{"formula": "Ba2PbNb2O8", "sg": "R-3m", "xc": "sX-LDA", "remark": "doubtful: it includes the strain energy of another functional's geometry", "alloy formation enthalpy from the R-3m parent compounds Ba3Nb2O8 and Pb3Nb2O8 [meV per atom]": 17.72}